Simulation summary

Formula  System  Method  Remark  Result
amorphous Si3N4 with 4.3 NH2 and 4.3 NH per nm²  reaction [C5H7O2]* + Ru(chd)(CO)3 → [C5H7O2]Ru(chd)(CO)2* + CO (Ru(chd)(CO)3 = tricarbonyl(1,3-cyclohexadiene)ruthenium) at a full inhibitor layer of acetylacetone (enol) (bound by Hacac + NH2* → C5H7O2* + NH3; 3.4 per nm²), less one molecule per cell,, 1.16 nm² cell, gas at 10 Pa  transition-state theory on optB88-vdW//r²SCAN+rVV10  not checked against measurements; a lower path may exist; from a constrained structure, not a true saddle; its edge-sharing tetrahedra may be unusually reactive; one patch of a glass that a learned potential made; the separated products may be too high; the slab has a lower form; with estimated vibrations  log₁₀ of the net reaction rate per surface site (s⁻¹) at 150 °C, side reactions ignored -11.8; log₁₀ of the net reaction rate per surface site (s⁻¹) at 250 °C, side reactions ignored -9.7; log₁₀ of the net reaction rate per surface site (s⁻¹) at 350 °C, side reactions ignored -8.3
bare TiSi2(001) in the C54 phase  reaction HfCp(NMe2)3 → Hf(C5H5)(NMe2)2* + NMe2* (HfCp(NMe2)3 = (cyclopentadienyl)tris(dimethylamido)hafnium), lateral cell area 1.57 nm², under 10 Pa of gas  transition-state theory on rev-vdW-DF2//r²SCAN+rVV10  this method missed its lab check on sticking probabilities; a higher saddle may lie on the way; other bonds change too; the adsorbed molecule has a nearly broken bond; the product can fall back, so it assumes a further step that takes 1 s; the slab has a lower form  log₁₀ of the net reaction rate per surface site (s⁻¹) at 150 °C, side reactions ignored 2.9; log₁₀ of the net reaction rate per surface site (s⁻¹) at 250 °C, side reactions ignored 2.2; log₁₀ of the net reaction rate per surface site (s⁻¹) at 350 °C, side reactions ignored 0.6; log₁₀ of the net reaction rate per surface site (s⁻¹) at 450 °C, side reactions ignored -2.0